r2SCAN run on TiV2O7 (space group #205) finished: crystal density = 2.76 g/cc, decomposition energy (negative if stable) = -20 meV/atom, E_coh per atom = 6.14 eV atom⁻¹
r2SCAN run on MgRuO2(OH)2 (space group #176) finished: crystal density = 3.64 g/cc, decomposition energy (negative if stable) = 89 meV/atom, E_coh per atom = 4.53 eV atom⁻¹
r2SCAN run on molybdenum dinitride (space group #194) finished: crystal density = 7.27 g/cc, decomposition energy (negative if stable) = 32 meV/atom, E_coh per atom = 5.48 eV atom⁻¹
r2SCAN+rVV10 run on TlCoO2(OH)2 (space group #7) finished: crystal density = 7.04 g/cc, decomposition energy (negative if stable) = 66 meV/atom, E_coh per atom = 3.97 eV atom⁻¹
r2SCAN run on LaAlN2 (space group P21/c) finished: crystal density = 5.46 g/cc, decomposition energy (negative if stable) = 60 meV/atom, E_coh per atom = 5.81 eV atom⁻¹
r2SCAN run on CuInSi2O6 (space group C2/c) finished: crystal density = 4.74 g/cc, decomposition energy (negative if stable) = 81 meV/atom, E_coh per atom = 5.53 eV atom⁻¹
r2SCAN run on TiNb7N12 (space group Pm) finished: crystal density = 7.26 g/cc, decomposition energy (negative if stable) = 60 meV/atom, E_coh per atom = 6.51 eV atom⁻¹, electronic DOS g(EF) = 0.23 per eV per atom
r2SCAN run on RuPdSi2 (space group #4) finished: crystal density = 8.28 g/cc, decomposition energy (negative if stable) = 96 meV/atom, E_coh per atom = 5.48 eV atom⁻¹, electronic DOS g(EF) = 0.09 per eV per atom
r2SCAN+rVV10 run on SrCaBi2 (space group #187) finished: crystal density = 6.17 g/cc, decomposition energy (negative if stable) = 18 meV/atom, E_coh per atom = 3.28 eV atom⁻¹, electronic DOS g(EF) = 0.25 per eV per atom
r2SCAN+rVV10 run on Si5O(AsO4)6 (space group R-3) finished: crystal density = 3.52 g/cc, decomposition energy (negative if stable) = 42 meV/atom, E_coh per atom = 5.09 eV atom⁻¹
r2SCAN+rVV10 run on Sr5N3 (space group #63) finished: crystal density = 3.86 g/cc, decomposition energy (negative if stable) = 65 meV/atom, E_coh per atom = 3.68 eV atom⁻¹, electronic DOS g(EF) = 0.24 per eV per atom
r2SCAN+rVV10 run on arsenic monosulfide (space group #15) finished: crystal density = 3.54 g/cc, decomposition energy (negative if stable) = -8 meV/atom, E_coh per atom = 3.23 eV atom⁻¹ [experiment: As4S4 (red, monoclinic (realgar), P21/c): density 3.51 g/cm³]